Within HSE06, orthorhombic Hf2TiN2O3 (Amm2) is found to have a theoretical widest gap near the Fermi level of 3.256 eV and a theoretical gap between filled and empty levels of 3.256 eV.